DFT results

Crystal  Symmetry  Method  Shear sound speed (polycrystalline) [km/s]  Θ_D (elastic) [K]
Zn2MgRbKSe4  Cm, #8  PBEsol  1.978  223.6